Calculated properties

BeZrN2 in Cmcm by r²SCAN => density 5.73 g/cm³, energy above competing phases 48 meV/atom, cohesive energy 6.28 eV/atom, states at Fermi level 0.04 per eV per atom